DFT results

amorphous Al2O3 with 7.2 OH per nm², Al atom (in C2H6Al; bonded to 2 C, and to 2 O of the surface) of reacted AlMe3 (split into C2H6Al (on O) and CH3 (on Al)), coverage 0.90 per nm² / PBEsol ΔSCF on r²SCAN+rVV10 geometries (remark: its lab check passed, but had no case like this; one small patch, and a learned potential made the glass; the surface is metastable, as it has a lower form; other products may be lower) / Al 2p3/2 relative binding energy (substrate line set to zero) -0.74 eV